r²SCAN run on tetragonal ZnSr4(0 0 1) surface (I4/m, tetragonal), 8.0 Å slab finished: work function Φ = 2.58 eV
DFT-LDA run on Ta2PtPd4 (C2/m), (001) surface, 12.6 Å film finished: work function Φ = 4.69 eV
r²SCAN run on Ta4GaGeC2 (P-6m2), (11-20) surface, 6.3 Å film finished: work function Φ = 4.00 eV
HSE03 run on cubic SnTa(0 0 1) surface (P2_13, cubic), 13.5 Å slab finished: work function Φ = 4.17 eV
HISS run on rhombohedral Pt3Sc2Mg2(11-20) surface (R-3m, rhombohedral), 9.1 Å slab finished: work function Φ = 3.80 eV
HSE run on orthorhombic Au4Pd3(0 1 0) surface (Immm, orthorhombic), 5.9 Å slab finished: work function Φ = 5.12 eV
r2SCAN+SOC run on Ba2CuN2 (I4/mmm), (100) surface, 8.0 Å film finished: work function Φ = 1.72 eV
HSE run on Ge5Si3C2 (Imm2), (100) surface, 5.4 Å film (remark: doubtful: the cells may differ in a second way, such as a distortion that only some of them made, so their differences needn't come from the stated change) finished: work function Φ = 4.81 eV
GGA-PBEsol run on orthorhombic CuSc2Se(0 0 1) surface (Cmcm, orthorhombic), 11.6 Å slab finished: work function Φ = 3.39 eV
SCAN+rVV10 run on MoSnSe4, Cl at the Se position (next to 2 Mo and 1 Sn) in a sheet, site fraction 1/24 (remark: doubtful) finished: work function Φ = 5.57 eV
GGA-PBEsol run on rhombohedral ZnMg5(10-10) surface (R32, rhombohedral), 7.7 Å slab finished: work function Φ = 3.67 eV
HSE run on IrB, (100) surface slab, t ≈ 8 Å, outermost Ir atoms replaced with Co (remark: doubtful) finished: work function Φ = 4.70 eV
GGA-PBEsol run on cubic TaO(1 1 0) surface (Pm-3m, cubic), 9.9 Å slab finished: work function Φ = 3.54 eV
DFT-LDA run on rhombohedral GeSi3C(11-20) surface (R-3m, rhombohedral), 3.6 Å slab finished: work function Φ = 4.31 eV
r²SCAN run on Ti3Ru4Al (I4/mmm), (100) surface, 6.4 Å film finished: work function Φ = 4.62 eV
r²SCAN run on triclinic Au2GeBi2(0 1 0) surface (P-1, triclinic), 12.0 Å slab finished: work function Φ = 4.13 eV
GGA-PBEsol run on monoclinic GaMg2Ba2(0 0 1) surface (C2/c, monoclinic), 11.2 Å slab finished: work function Φ = 2.82 eV
HSE run on hexagonal Al3Au2IrHf3(10-10) surface (P-62m, hexagonal), 11.6 Å slab finished: work function Φ = 3.67 eV
HSE12s run on TaNb2Mo3 (Amm2), (110) surface, 7.8 Å film finished: work function Φ = 3.84 eV
r²SCAN run on orthorhombic RhMnP(0 0 1) surface (Pnma, orthorhombic), 10.5 Å slab finished: work function Φ = 4.36 eV
r²SCAN run on trigonal Al2C(11-20) surface (P-3m1, trigonal), 6.2 Å slab finished: work function Φ = 4.50 eV
GGA-PBEsol run on hexagonal HfN(10-10) surface (P6_3/mmc, hexagonal), 5.4 Å slab (remark: doubtful) finished: work function Φ = 3.90 eV [experiment: HfN (Fm-3m): work function 3.7 eV]
LDA+U run on tetragonal Co2TbB2(1 0 0) surface (I4/mmm, tetragonal), 3.5 Å slab (remark: not the ground state) finished: work function Φ = 3.61 eV
DFT-LDA run on FeCo4, (0001) film, about 8 Å thick ({111} on the underlying cubic axes), with Pt for the outermost Co finished: work function Φ = 5.14 eV
HSE run on orthorhombic ScTeSe(0 1 0) surface (Cmcm, orthorhombic), 7.2 Å slab finished: work function Φ = 6.29 eV
MGGAC run on hexagonal Ti3Zr3GeSi2(10-10) surface (P-62m, hexagonal), 12.2 Å slab finished: work function Φ = 3.73 eV
optB86b-vdW run on HfSTe (P3m1), sheet, 2 layers finished: work function Φ = 4.80 eV
GGA-PBEsol run on MgSc3In (Cmcm), (001) surface, 9.3 Å film finished: work function Φ = 3.58 eV
HSE run on Mg2Sc3Ni2, (110) film, about 11 Å thick (on the ordered crystal's own axes), with Cd for the outermost Mg (remark: doubtful) finished: work function Φ = 3.76 eV
GGA-PBEsol run on BaSrPt (P3m1), (11-20) surface, 8.8 Å film finished: work function Φ = 2.58 eV
GGA-PBEsol run on In2ZnSe4, Ga at the Zn position in a sheet, site fraction 1/4 (remark: doubtful) finished: work function Φ = 5.34 eV
HSE run on Au2MgCa, (10-10) surface slab, slab thickness of about 9 Å, indexed in the ordered cell, Au atoms nearest the surface replaced with Pd finished: work function Φ = 3.15 eV